DFT results

formula  case  theory  remark  static dielectric tensor component εaa  total (electronic + ionic) dielectric constant along b  static dielectric tensor component εcc
PbZrO3 perovskite  stress-free, space group R3c, pseudocubic axes a ≤ b ≤ c, single domain at 0 K and fixed strain  r²SCAN+rVV10 with PBEsol's Born charges and ε∞  not checked against measurements; the cell is polar, so this may be a frozen ferroelectric's response  75.4  75.4  74.0
Ruddlesden-Popper-type Sr3Ti2O7  stress-free, space group I4/mmm, the ideal Ruddlesden-Popper cell's axes a ≤ b, single domain at 0 K and fixed strain  PBEsol  the same calculation in r2SCAN+rVV10 missed its lab check  193  193  29.4
Ruddlesden-Popper-type Ca3Zr2O7  stress-free, space group Cmc21, the ideal Ruddlesden-Popper cell's axes a ≤ b, single domain at 0 K and fixed strain  PBEsol  not checked against measurements  27.3  27.3  22.2
anatase cell of 8 TiO2 units with 2 Sc and 1 W occupying Ti positions  lowest arrangement found, stress-free, space group Cm, the ideal anatase cell's axes a ≤ b, single domain at 0 K and fixed strain  r²SCAN+rVV10 with its own Born charges and ε∞  this method missed its lab check; a very soft mode makes the permittivity uncertain along one axis; functionals disagree over twofold along one direction; functionals disagree on whether it's polar; the cell is polar, so this may be a frozen ferroelectric's response  271  71.3  20.4
perovskite CdHfO3  stress-free, space group R3c, pseudocubic axes a ≤ b ≤ c, single domain at 0 K and fixed strain  LDA  not checked against measurements  23.7  23.7  23.7